Calculated properties

According to DFT (r2SCAN), Ta5V4Mo (Cm) has a DOS within ~0.4 eV of E$_F$ of 1.330 states/eV per atom and an E$_{mix}$ (ref. V$_9$Mo and Ta$_9$Mo, both C2/m) of 22.26 meV per atom.

According to DFT (r2SCAN), a (10$\bar{1}$1)-oriented ThCd$_2$ surface (P6/mmm, no. 191) (8.0 Å slab) has an E$_{vac}$ − E$_F$ of 3.57 eV.

According to AM05, TaNbMo2Co10Al2 (Imm2) (remark: doubtful: it includes the strain energy of another functional's geometry) has an E$_{mix}$ (ref. TaMoCo$_5$Al and NbMoCo$_5$Al, both Amm2) of 0.068 meV per atom.

At the DFT (r2SCAN) level, V$_8$AlGe$_2$ (C2/m, no. 12) shows a mean atomic volume of 13.6 A^3/atom.

According to DFT (PBEsol), Hf$_\text{Ba}$ (4-fold site) in palmierite-type Ba$_3$Nb$_2$O$_8$ (1 out of 6) (remark: doubtful) has a substitution energy E$_{sub}$ of 4.46 eV.

According to PET-OMAD-S (machine-learned potential), Zr$_2$AuAg (P4mm, no. 99) has a lowest zone-centre optic mode frequency (negative when imaginary) of 108.8 cm⁻¹.

According to AM05, BaMg2Ga6 (Immm) has a DOS within ~0.2 eV of E$_F$ of 0.314 states/eV per atom.

At the hybrid DFT (HSE06) level, the (11-20) surface of Mg2Ag3In (P-3m1) (9.4 Å film) (remark: doubtful: it includes the strain energy of another functional's geometry) shows an E$_{surf}$ of 0.80 J m-2.

At the SCAN+rVV10 level, a (1 1 0)-oriented Mg$_2$ZnS$_2$Se surface (Cmc2$_1$, no. 36) (6.0 Å slab) shows an electron affinity of 3.10 eV.

According to AM05, a (100) film of Zr2Ge (about 10 Å thick, with Hf for the outermost Zr) has an E$_{vac}$ − E$_F$ of 3.24 eV.

At the r2SCAN+D3(BJ) level, V$_\text{Te}^{×}$ (next to 4 Te) in In$_2$Te$_5$ (C2/m, no. 12) (35-atom supercell) shows an average outward relaxation of the first-neighbor shell around the defect of -0.390 Å and a maximum atomic displacement in the host lattice of 0.429 Å.

According to DFT (PBEsol), MoWFe$_4$Pt$_6$ (I4/mmm, no. 139) has a magnetic moment per atom of 1.09 Bohr magnetons per atom.